First-principles data

a-Al2O3/a-InGa3Zn2O8 stack, O atom (bonded to 3 Al at 1.74 to 1.89 Å; 2.5 Å from the defect's centre; 5.1 Å into the amorphous Al2O3 from the interface) at an O vacancy (charge 0; 5.2 Å into the amorphous Al2O3 from the interface) in a stack | PBEsol ΔSCF on HSE06 geometries (remark: atoms' shifts narrowly missed their lab check; one small model of the interface) | O 1s binding energy shift with respect to the same atom without the defect: -0.06 eV | initial-state part of the defect-induced O 1s BE shift (same atom, with vs. without the defect): 0.25 eV | final-state contribution to the O 1s core-level shift relative to the same atom without the defect: -0.31 eV
the aqueous cleavage of the Sn-O bond of Sn(OH)3-OZn(OH)(H2O)2 (a cluster model of an oxide of In, Ga, Zn or Sn, such as IGZO or ITO) by H2O2 (keeping its O-O bond), 3 further explicit waters, etchant at 1 mol/L, an alternative to the lowest path found, a path on which the metal first binds the new group | r2SCAN-D4/SMD//B3LYP-D4 (remark: this method missed its lab check; the metal has fewer neighbors than in many solids, so may react far more easily than its film; the metal may hold too few waters; ωB97M-V's barriers on metals are below measured ones; forms with a further bridge, which can be much lower, were left out) | activation free energy at 25 °C (largest rise from the reactants or any earlier minimum): 43.7 kJ mol⁻¹
bare copper(111), reaction HfCl4 → HfCl3* + Cl* at a full inhibitor layer of pivalic acid (bound by tBuCOOH → C5H9O2* + ½ H2; 3.4 per nm²), 1.48 nm² cell | rev-vdW-DF2//r2SCAN+rVV10 (remark: not checked against measurements; the inhibitors move aside, over an unknown barrier) | reaction energy from the separated reactants to the adsorbed products: -0.88 eV
adsorbed HCOOH on alpha-cristobalite SiO2(101), 4.9 single SiOH/nm², coverage 0.61 per nm², intact | r2SCAN+rVV10 | shortest H-bond donated by the adsorbate (O–H···O, H···acceptor distance): 1.63 Å | largest C-O bond length change upon adsorption: -0.041 Å | largest O-H bond length change upon adsorption: 0.032 Å | largest C-H bond length change upon adsorption: -0.001 Å
hydrogen interstitial in the subsurface region of Ru(0001), the most weakly bound atom of an adsorbed layer of 15.7 H atoms/nm² (9 per cell), with the others left on the surface, most stable site up to 2.15 Å deep | rev-vdW-DF2 | H height above the topmost atoms of the clean surface: -0.77 Å | distance from the hydrogen atom to its nearest ruthenium neighbor: 1.83 Å | distance from H to its nearest H neighbor in the adlayer: 3.30 Å | net Bader charge of H: -0.16 e
a free-standing (11-20) film of 6 cation layers cut from wurtzite (P63mc) ZnO, bare | r2SCAN+rVV10 (remark: not checked against measurements) | mean nearest-neighbor cation–anion distance in cation layer 1 from the surface (two-face average): 1.889 Å | mean nearest-neighbor cation–anion distance in cation layer 2 from the surface (two-face average): 1.966 Å | mean nearest-neighbor cation–anion distance in cation layer 3 from the surface (two-face average): 1.973 Å
surface reaction HCO(ads) → CH(ads) + O(ads) on C49-TiSi2(021) with Si termination (lattice parameters a < c < b) | harmonic transition-state theory on rev-vdW-DF2 (remark: this method missed its lab check on barriers) | log10(kf/s⁻¹) at 200 °C: 10.0 | log10(kf/s⁻¹) at 300 °C: 10.4 | log10(kf/s⁻¹) at 400 °C: 10.8 | log10 of the backward rate constant in site⁻¹ s⁻¹ at 300 °C and unit coverages: -6.5
one Mo atom on free-standing pristine monolayer 1H-WSe2 | HSE06+rVV10 on r2SCAN+rVV10 geometries (remark: the same calculation in r2SCAN+rVV10 missed its lab check; a lower state that displaces an atom of the sheet isn't counted) | binding strength at the deepest site, measured from the isolated atom (positive if bound): 1.24 eV
amorphous In-Ga oxide (In:Ga = 1:2), O atom (bonded to 1 In and 2 Ga; 3.71 Å from the defect) at an O vacancy (charge 0; the missing O was bonded to 1 In and 2 Ga; nearest metals Ga at 1.4 Å, Ga at 2.0 Å, In at 2.1 Å, Ga at 3.4 Å and Ga at 3.4 Å) | r2SCAN (remark: not checked against measurements; a learned potential made the glass; with the core hole its sign may differ) | initial-state O 1s core-level shift (CLS) from the mean O binding energy in the defect-free film: -0.91 eV | O 1s binding energy shift in the initial-state approximation, relative to the same atom without the defect: -0.02 eV
4H-SiC, substitutional chlorine on the carbon site, on the hexagonal site of C, net spin 0 μB at charge +1 and 1 μB at charge 0 | HISS (remark: the spin is unsure; such values missed their lab check) | reorganisation energy λ for q = +1, starting at the q = 0 equilibrium geometry: 0.81 eV | Huang–Rhys factor on the q = +1 potential energy surface, starting from the q = 0 structure: 14 | effective phonon energy ħΩ in charge state +1, along the +1/0 configuration coordinate: 53 meV | reorganisation energy λ for q = 0, starting at the q = +1 equilibrium geometry: 0.68 eV | Huang–Rhys factor on the q = 0 potential energy surface, starting from the q = +1 structure: 12 | effective phonon energy ħΩ in charge state 0, along the +1/0 configuration coordinate: 51 meV
the gas-phase dissociation CF3CH2OH → CF3CHOH + H, parent molecule: 2,2,2-trifluoroethanol | CCSD(T)//ωB97X-D3(BJ) (remark: not checked against measurements) | energy required to break the bond at T = 0 K: 4.11 eV
gas-phase reaction BH(NMe2)2 → BH(NMe2) + NMe2 | PBE0-D3(BJ) | reactant B-N distance to the leaving group: 1.416 Å | sum of Wiberg-Mayer bond orders to the leaving ligand: 1.23 | relaxed stretching force constant of the bond being broken: 583 N/m | Bader fragment charge of the leaving ligand before dissociation: -0.74 e | electronic bond dissociation energy without fragment relaxation: 489 kJ mol⁻¹
gaseous RhI(CO)3, name: tricarbonyliodorhodium | ωB97M-V without VV10//ωB97X-D3(BJ) (remark: not checked against measurements) | average static electronic dipole polarizability: 17.3 Å³
gaseous Hf(NMe2)3(iPr-amd), iPr-amd: N,N'-diisopropylacetamidinato | PBE0-D3(BJ) | shortest Hf-N distance, centre to ligand: 2.031 Å | longest Hf–N coordination distance at the Hf center: 2.306 Å | IAO charge on the central Hf: 1.39 e | QTAIM charge on the central Hf: 2.50 e
NH2- and NH-covered beta-phase Si3N4(0001) (6.0 and 6.0 per nm², respectively), C atom (in C3H12HfN3; bonded to 3 H and C) of the adsorbed product of the step N-Hf(NH2)(NEtMe)2* + NH3 → N-Hf(NH2)2(NEtMe)* + HNEtMe (earlier: Hf(NEtMe)4 binds at N-H and loses NEtMe as HNEtMe, then NH3 replaces the grafted group's NEtMe with NH2, releasing HNEtMe), coverage 0.67 per nm² | r2SCAN+rVV10 (remark: the product may have lower forms) | internuclear distance of the carbon-hydrogen bond: 1.09 Å | internuclear distance of the carbon-carbon bond: 1.52 Å | height above the topmost non-hydrogen atom of the adsorbate-free surface: 2.2 Å
Ga1 In1 O4 Zn1 (P2/m, #10), vacancy on the oxygen sublattice, Ga and Zn ordered in rows, charge +2, on the O site with 1 Ga at 1.94 Å and 3 In at 2.21 to 2.23 Å | r2SCAN (remark: such values missed their lab check, which had only other elements) | Ga 2p initial-state CLS (binding-energy scale, perfect-crystal reference) of one atom at a distance of 2.2 Å from the defect centre: 0.79 eV | In 3d initial-state CLS (binding-energy scale, perfect-crystal reference) of one atom at a distance of 2.3 Å from the defect centre: 0.88 eV | initial-state chemical shift of the In 3d binding energy with respect to the defect-free host, averaged over 2 atoms located 2.4 Å from the center of the defect: 0.99 eV | Ga 2p initial-state CLS (binding-energy scale, perfect-crystal reference) of one atom at a distance of 5.1 Å from the defect centre: 0.88 eV
gas-phase reaction Al(CH2CHCH2)(N(CH3)2)2 → Al(N(CH3)2) + CH3N(CH3)CH2CHCH2 | ωB97M-V//PBE0-D3(BJ) (remark: not checked against measurements) | reaction enthalpy ΔrH at T = 298 K: 207.6 kJ mol⁻¹
gas-phase reaction SiF4 → SiF3 + F | a collision-limit estimate on PBE0-D3(BJ) with Lindemann falloff (remark: not checked against measurements) | log10 of the upper-bound first-order rate constant (s⁻¹) at 300 °C under 100 Pa of N2: -42.3
H2O on the fully Si–CH3 terminated Si(111) surface, coverage 0.87 per nm², intact | CCSD(T)-corrected RPA+rSE//r2SCAN+rVV10 (remark: not checked against measurements) | E_slab+ads − E_slab − E_ads,free: -0.10 eV
clean (100)-oriented TiN surface, surface N atom (bonded to 5 Ti, and to Hf of the adsorbate; 0.1 Å above the adsorbate-free surface's top heavy atom) beside intact adsorbed HfCl4, coverage 0.86 per nm² | r2SCAN+rVV10 | shortest N–Ti bond length: 2.10 Å | d_max(N–Ti): 2.23 Å | N–Hf bond length to the adsorbate: 2.02 Å
gaseous TiF2(NMe2)⁻, triplet, anion of: (dimethylamido)difluorotitanium | B2GP-PLYP-D3(BJ)//ωB97X-D3(BJ) (remark: a ground state's spin is unsure) | triplet-to-singlet electronic energy change: 0.05 eV
amorphous In-Ga-Zn oxide (In:Ga:Zn = 1:3:2), O atom (bonded to 2 In, 1 Ga and 1 Zn; 3.92 Å from the defect) at an O vacancy holding one H (charge +1; as H on metal; the missing O was bonded to 1 In and 2 Ga; nearest metals Ga at 1.9 Å, Ga at 1.9 Å, In at 2.7 Å, Zn at 3.4 Å and In at 3.5 Å) | r2SCAN (remark: such values missed their lab check; a learned potential made the glass) | ¹⁷O quadrupole coupling constant (C_Q): -2.58 MHz | η (EFG): 0.54
the gas-phase ion-pair formation e⁻ + InMe(OtBu) → InMe⁺ + OtBu⁻ + e⁻ | B2GP-PLYP-D3(BJ)//ωB97X-D3(BJ) (remark: not checked against measurements) | minimum energy thermochemically required for the reaction at 0 K: 7.50 eV
adatom of H on the Se face on free-standing monolayer MoSSe (Janus 2H) | r2SCAN+rVV10 (remark: the same atoms are lower as another defect; not checked against measurements) | binding energy of the free neutral atom to the sheet (positive if bound): 0.56 eV
aqueous-phase scission of the indium–oxygen bond in In(OH)F(H2O)-OIn(OH)2(H2O) (a molecular model for In2O3) by H3PO4, 3 further explicit waters, etchant at 1 mol/L, a path on which the metal first binds the new group | r2SCAN-D4/SMD//B3LYP-D4 (remark: this method missed its lab check; includes the metal's uptake of water; the metal may hold too few waters; forms with a further bridge, which can be much lower, were left out) | reactant-complex free energy at 25 °C, referenced to the free reactants: -94.7 kJ mol⁻¹ | activation free energy from the separated reactants to the first transition state (In–O bond formation) at 25 °C: -84.2 kJ mol⁻¹ | free energy at 25 °C of the intermediate with the bond unbroken and a new non-aqua ligand on the metal centre, relative to the isolated reactants: -125.9 kJ mol⁻¹ | relative free energy of TS2 at 25 °C (In-O cleavage, separated reactants taken as zero): -83.3 kJ mol⁻¹ | relative Gibbs energy of the post-reaction complex (25 °C, separated reactants as zero): -91.6 kJ mol⁻¹
amorphous Ta2O5 with 4.7×10¹⁴ OH/cm², reaction O-H* + HfCp(OMe)3 → O-Hf(C5H5)(OMe)2* + MeOH (HfCp(OMe)3 = (cyclopentadienyl)trimethoxohafnium), 1.27 nm² cell, gas at 10 Pa | transition-state theory on optB88-vdW//r2SCAN+rVV10 (remark: not checked against measurements; one patch of a glass that a learned potential made; the slab has a lower form; with estimated vibrations) | Arrhenius activation energy for desorption of the gaseous product at 250 °C: 0.95 eV | log10 of the rate coefficient for desorption of the gaseous product in s⁻¹ at 250 °C: 10.5
the reaction TiBr* → Ti* + Br* on Al-terminated Al3Ti(110) | r2SCAN+rVV10//rev-vdW-DF2 (remark: the same calculation in rev-vdW-DF2 missed its lab check; the program warned about an electronic state; the saddle has no imaginary mode on a rigid slab) | forward barrier Ea,fwd, referenced to the adsorbed reactant: 1.27 eV
LuNi2 Laves phase (Fd-3m), r2SCAN structure | r2SCAN | Fermi velocity averaged over the Fermi surface: 3.53 ×10⁵ m/s
wurtzite AlN, defect pair of a vacancy on the aluminum sublattice and substitutional yttrium on the aluminum site, net spin 1 μB at charge -2 and 0 μB at charge -3, in a metastable form at charge -3 | r2SCAN (remark: this method missed its lab check) | trap level Et − Ev (2−/3−): 2.42 eV | trap depth Ec − Et (2−/3−): 2.48 eV
gaseous Mn(thd)2, thd: 2,2,6,6-tetramethyl-3,5-heptanedionato | PBE0-D3(BJ) | energy of the quartet relative to the sextet: 85.7 kJ/mol
nitrogen substituting for oxygen in amorphous gallium zinc oxide with Ga:Zn = 2:1, at an O site originally bonded to Ga at 1.84 Å, Ga at 1.88 Å, Zn at 1.96 Å | HSE06 (relaxed in HSE06) (remark: a learned potential made the glass; not checked against measurements, and a related check on crystals missed; one site in one model) | trap depth Ec − Et (1+/0): 1.56 eV | trap depth Ec − Et (0/1−): 1.78 eV | trap level Et − Ev (1+/1−): 1.16 eV | trap level Et − Ev (1+/0): 1.27 eV | trap level Et − Ev (0/1−): 1.05 eV
ring cleavage of cyclo[SiSiSi]* to give SiSiSi* on the (321) facet of Mo | r2SCAN+rVV10//rev-vdW-DF2 (remark: the same calculation in rev-vdW-DF2 missed its lab check; an adsorbate's atoms are at most weakly bonded to each other; the saddle has no imaginary mode on a rigid slab) | forward barrier Ea,fwd, referenced to the adsorbed reactant: 0.12 eV